Simulation summary

Crystal, Space group, System, Method, Remark, Result
FeS₂Se₂W, C2/m, constrained to the SnWS₂Se₂ lattice, hybrid DFT (HSE06), -, density of states within about 0.2 eV of the Fermi energy 0.258 states/eV per atom; largest local magnetic moment (spin contribution) 3.390 Bohr magnetons
Zr12ScAl5N6, P-62m, -, PET-OMat-S (machine-learned potential), -, bulk modulus B 121 GPa
Al₂Ga₅Sb₇, I4̄m2, -, DFT-PBEsol, -, atomic volume 28.8 Å³ per atom
AlLaO₅Ti, C2/c, -1.5% (001) biaxial strain, DFT-PBEsol, -, "harmonic average of the effective mass of holes over crystal directions 2.990 m_0; strain energy 4.909 meV per atom; average in-plane normal stress (+ tensile, − compressive) -4.015 GPa"
In₃SbSe₆, P2₁/m, -, DFT (r2SCAN), -, electron effective mass m* 0.32 m_0
KPrCdSe3, Cmcm, -, DFT-PBEsol, -, atomic volume 29.2 Å³ per atom
Sb4N6Se, Pnnm, -, DFT-PBEsol, doubtful: it relaxed to a cell whose proportions differ from the given one's by over 8%, atomic volume 20.6 Å³ per atom
BaFS₂Sb, P2₁/c, -, r²SCAN+D3(BJ), -, average distance from the S site to the atoms in its nearest-neighbour shell 2.464 Å